First-principles data

According to RPBE//rev-vdW-DF2, Ir(100) with adsorbed N2 (remark: the same calculation in rev-vdW-DF2 missed its lab check) has an adsorbate binding energy (negative = attractive) of -0.28 eV and a formation energy w.r.t. NH3(g) + H2(g) of 1.33 eV. At the r2SCAN ΔSCF on r2SCAN+rVV10 geometries level, a surface N atom (bonded to 3 Ti, and to Si of the adsorbate; level with the adsorbate-free surface's top heavy atom) beside the adsorbed product of the step N-H* + SiH3(NiPr2) → N-SiH3* + HNiPr2 on TiN(111), with a full layer of NH in the places of the next N (coverage 1.08 per nm²) (remark: its lab check passed, but had no case like this; an idealized termination; the product may have lower forms) shows a N 1s core-level binding energy (CLBE, Fermi-level reference, aligned to one measured peak) of 396.47 eV, a ΔE_B(N 1s) relative to the substrate line of -0.75 eV, a N 1s XPS shift due to initial-state effects, measured from the substrate's own peak of -1.17 eV and a N 1s final-state shift vs. the substrate line of 0.42 eV. According to PBEsol on rescaled r2SCAN geometries, a free-standing 0.41 nm thick (100) film of Ta2Si (I4/mcm) (4 atomic layers, both faces Si-terminated, 300 K, current along [010]) (remark: not checked against measurements) has a width-normalised ballistic conductance for a chemical potential shift of -0.2 eV of 2.91 G₀/nm, a width-normalised ballistic conductance for a chemical potential shift of -0.1 eV of 2.78 G₀/nm, a width-normalised ballistic conductance for a chemical potential shift of +0.1 eV of 2.78 G₀/nm and a width-normalised ballistic conductance for a chemical potential shift of +0.2 eV of 3.33 G₀/nm. At the PBEsol + harmonic transition-state theory on rescaled RPBE geometries and vibrations level, Br migration by the interstitial mechanism in Ni (Fm-3m) (ferromagnetic, under 1 bar of Br2, as if the solution stayed dilute and no compound formed) (remark: not checked against measurements; the small cell strains the interstitial, raising its energy; the small cell strains the saddle, raising its energy) shows a log10 permeability in atoms/(m·s) at 100 °C of -73.7, a log10 permeability in atoms/(m·s) at 400 °C of -33.1 and a log10 permeability in atoms/(m·s) at 800 °C of -14.2. At the rev-vdW-DF2 level, Ni(CH2CHCH2)2 on Ni-terminated δ-Ni2Si(100) (b < a < c setting) with 2.9 CH2CHCH2 nm⁻² preadsorbed (supercell area of 1.05 nm²) (remark: this method missed its lab check on clean surfaces) shows an adsorbate binding energy (negative = attractive) of -0.84 eV and an adsorption energy difference from the bare surface (positive if weaker) of 2.20 eV. At the rev-vdW-DF2 level, an ordered monolayer of the alcohol C10H5F17O (R-OH → RO* + ½ H2, R = 1H,1H,2H,2H-perfluorodecyl) on clean Ru(0001) single-crystal surface (2.27 molecules per square nanometre, with 1 in the computational cell) (remark: this kind of calculation missed its lab check; such changes were mostly too negative) shows a work function difference (coated minus uncoated) of -0.07 eV. According to RPBE//rev-vdW-DF2, the reaction CHCHCCHCH2CHC* + O* → CCHCH2CHCCHC* + OH* on Pt(111) (remark: not checked against measurements) has a Δ_rE for separately adsorbed species of 0.20 eV. At the optB88-vdW//rev-vdW-DF2 level, NiCp2 adsorbed on Ni/Si-terminated NiSi(111) precovered with 3.9 I per nm² (supercell area of 1.54 nm²) (remark: the same calculation in rev-vdW-DF2 missed its lab check on clean surfaces) shows an adsorbate binding energy (negative = attractive) of -1.50 eV and an adsorption energy difference from the bare surface (positive if weaker) of 0.41 eV. According to transition-state theory with Eckart tunneling on CCSD(T)//ωB97X-D3(BJ), the gas-phase protolysis BBr3 + (CH3)2NNH2 → BBr2NHN(CH3)2 + HBr (remark: the same calculation in ωB97M-V missed its lab check on rates; overstated, as the saddle lies below the reactants; its basis overbinds saddles with such heavy atoms, so the barrier is probably too low) has a log10 rate constant (cm3 molecule-1 s-1, 100 °C, high-P limit) of -14.6, a log10 rate constant (cm3 molecule-1 s-1, 200 °C, high-P limit) of -14.8, a log10 rate constant (cm3 molecule-1 s-1, 300 °C, high-P limit) of -14.9 and a log10 rate constant (cm3 molecule-1 s-1, 400 °C, high-P limit) of -14.9. According to r2SCAN on r2SCAN+rVV10 geometries, a surface Si atom (bonded to 4 Si, and to Cl of the adsorbate; 0.1 Å above the adsorbate-free surface's top heavy atom) beside intact adsorbed HfCl4 on clean silicon (111) surface with its 2×2 adatom–rest-atom reconstruction (surface coverage 0.65 nm⁻²) (remark: the real surface's full reconstruction is left out; partly dissociated, with a bond stretched by over 18%; at best metastable, as a reacted form is lower) has a ground-state partial charge on Si from Bader analysis of 0.40 e and a final-state partial charge on Si from Bader analysis, including the charge of the core hole of -0.41 e. At the LC-ωPBE-D3(BJ)/SMD//B3LYP-D4 level, solution-phase oxidation of the Si-Si linkage of SiH3-SiH3 (a molecular cluster representing silicon) by HO2⁻ in water (microsolvated with 1 extra H2O, 1 mol·L⁻¹ etchant, oxidation in several steps) (remark: this method missed its lab check; in ωB97M-V/SMD it lies below a neighboring minimum, so is no barrier from that side; with so few waters the separated reactants lie too high, so the etchant seems too reactive) shows a G_rel of the 1st TS (forming Si–O bond, 25 °C, zero at separated reactants) of 31.1 kJ/mol. According to r2SCAN on r2SCAN+rVV10 geometries, a C atom (bonded to N and 2 C; C-N 1.37 Å, C-C 1.40 to 1.41 Å) of intact adsorbed benzotriazole on hydroxylated monoclinic ZrO2(-111), with 4.5 bridging OH per nm² (coverage 0.75 per nm²) (remark: at best metastable, as a reacted form is lower; a bond of the surface opens) has a ground-state partial charge on C from Bader analysis of 0.38 e, a final-state partial charge on C from Bader analysis, including the charge of the core hole of -0.82 e and an adsorbate Bader electron gain in the core-hole state (overstates charge transfer) of 0.11. According to PBEsol, cleavage through a sheet of Sb on Fe sites in the (100) plane of Fe (Im-3m, No. 229) (Sb coverage 3.22 atoms nm⁻² or 1 per 4 primitive 1×1 cells, no net cell charge, cleavage through a 1.39 Å interlayer gap) has a traction at a rigid opening displacement of 2.2 Å of 7.80 GPa. According to r2SCAN with half a core hole, an O atom (neighbours Ga at 1.90 Å (which has 4 O), Ga at 2.02 Å (5 O), In at 2.04 Å (4 O); 3.97 Å from the defect) at an O vacancy (charge +2; the missing O was bonded to 3 Ga; nearest metals Ga at 2.1 Å, Ga at 2.4 Å, Ga at 2.5 Å, In at 3.2 Å and Ga at 3.3 Å) in amorphous In-Ga oxide (In:Ga = 1:2) (1 eV broadening, energy scale calibrated to ZnO's measured peak) (remark: such values missed their lab check; a learned potential made the glass) has an O K-edge onset energy (σ = 0.25 Mb) of 531.85 eV, a normalized first moment of the O K-edge XAS spectrum over 528–548 eV of 538.90 eV, an E_peak (O K-edge XAS, peak 1 of 5) of 534.6 eV, a hν at the 2nd of 5 O K-edge absorption maxima of 537.8 eV, an O K-edge absorption peak energy (3rd of 5 peaks) of 539.4 eV and an oxygen K-edge absorption peak energy (4th of 5 peaks) of 541.7 eV. According to r2SCAN+rVV10, the reaction Ta(NMe2)5 → Ta(NMe2)4* + NMe2* (dissociative adsorption) on bare Rh(111) (0.99 nm² cell) (remark: this method missed its lab check on barriers; crowded by its periodic images; r2SCAN+rVV10's magnetism here may be an artefact) has an E_a from the adsorbed state of 0.08 eV, an E_TS relative to separated reactants of -2.34 eV, a ΔE‡_rev of 0.04 eV and an overall activation energy, largest rise from any state to a later one of 0.08 eV. At the HSE06 on r2SCAN geometries level, an O atom (bonded to 1 In and 3 Zn at 1.92 to 2.08 Å) in In-Zn-O in the amorphous phase (In:Zn at. ratio 1:1) (defect-free, melt-quenched sample 5) (remark: such values missed their lab check; a learned potential made the glass) shows a ¹⁷O quadrupole coupling constant (C_Q) of 3.46 MHz.